Calculated properties

Ti on the Al sublattice at the Σ5 (210)[001] symmetric tilt GB of Cu3Au-type Al3Sc, most stable site, one solute atom per 1.12 nm²; DFT-r2SCAN; closest Ti-Al separation at the solute atom: 2.74 Å; closest Ti-Sc separation at the solute atom: 2.93 Å; Hirshfeld spin moment of the Ti solute: 1.15 μB; Ti solute Voronoi volume: 17.0 Å³
fcc Al symmetric tilt Σ5 (310)/[001] GB with Ti solute, most stable site, one solute atom per 1.01 nm²; DFT-r2SCAN (remark: may depend on the cell's size); closest Ti-Al separation at the solute atom: 2.73 Å; atoms-in-molecules (AIM) charge of the Ti solute atom: 0.91 e; Ti solute Voronoi volume: 15.7 Å³